* Ca3TeO6 in P21/c, (10-1) surface, ending in O over O, O and Ca: DFT-r2SCAN γ_surf 1.45 J m⁻²
* baddeleyite-type HfO₂, C dopant on an O site paired with a Ti dopant on a Hf site: PBE0 association energy ((C_O–Ti_Hf)⁺⁴ from C_O⁺⁴ + Ti_Hf⁰, positive = bound) 0.78 eV, association energy ((C_O–Ti_Hf)⁺² from C_O⁺² + Ti_Hf⁰, positive = bound) 1.74 eV, association energy ((C_O–Ti_Hf)⁻² from C_O⁻² + Ti_Hf⁰, positive = bound) 0.70 eV
* NbOF₃ in Cmcm, Ti dopant on a Nb site: r²SCAN+rVV10 with HSE06 band edges (remark: further charges may be stable) ZPL energy for electron capture by the 0 charge state 2.49 eV, Franck–Condon shift for electron capture at charge 0 2.14 eV, average phonon energy for electron capture in charge state 0 45 meV, lower limit of the Huang-Rhys parameter for electron capture at q = 0 47.5, classical CC-diagram barrier to nonradiative electron trapping by a defect of charge 0 0.01 eV
* C₁₆H₆O₈Pb₂ in C2/m, C-site vacancy, site 4i at 0.2 0 0.66: r²SCAN+rVV10 with HSE06 band edges (remark: further charges may be stable) trap level E_t − E_v (0/+1) 0.31 eV, trap depth E_c − E_t (0/+1) 2.94 eV, trap level E_t − E_v (-1/0) 2.83 eV, trap depth E_c − E_t (-1/0) 0.42 eV